DFT results

According to r2SCAN+D4, a neutral Sb vacancy defect (Vac<sub>Sb</sub>) (next to 1 Al and 3 Ga) in orthorhombic In<sub>2</sub>Ga<sub>4</sub>AlSb<sub>7</sub> in Imm2, no. 44 (28-atom cell, chemical potentials of the pure elements) (remark: doubtful: it includes the strain energy of another functional's geometry) has a defect formation enthalpy ΔH<sub>f</sub> of 3.29 eV. According to HSE06, a neutral Mn vacancy defect (Vac<sub>Mn</sub>) in monoclinic CuMnSeTe in Cm, no. 8 (32-atom cell, chemical potentials of the pure elements) (remark: doubtful: it includes the strain energy of another functional's geometry) has a defect formation enthalpy ΔH<sub>f</sub> of 2.86 eV. At the SevenNet-0 (machine-learned potential) level, a neutral Hf-on-Co antisite defect (Hf<sub>Co</sub>) (site 4 of 4) in trigonal Mg<sub>3</sub>HfCo<sub>8</sub> in P3m1, no. 156 (36-atom cell, chemical potentials of the pure elements) shows a defect formation enthalpy ΔH<sub>f</sub> of 0.60 eV. At the MACE-MPA-0 (machine-learned potential) level, a neutral Sn-on-Cu antisite defect (Sn<sub>Cu</sub>) in hexagonal CoCuSn<sub>2</sub> in P-6m2, no. 187 (32-atom cell, chemical potentials of the pure elements) shows a defect formation enthalpy ΔH<sub>f</sub> of 0.69 eV.